Q: What does ωB97M-V/SMD//B3LYP-D4 with no outer waters give for [Pb(SO4)(OH)(H2O)]⁻ in aqueous solution (distorted trigonal pyramidal, singlet, ligand bound by 1 sulfuryl O; ligand, in any protonation state: sulfate)?
A: The IAO net charge q(Pb) is 1.28 e, the q_IAO(SO4 ligand) is -1.64 e, the q_IAO(OH ligand) is -0.68 e, the OH2 ligand group charge from intrinsic atomic orbital analysis is 0.04 e and the net atomic charge of the most positive H from IAO population analysis is 0.416 e.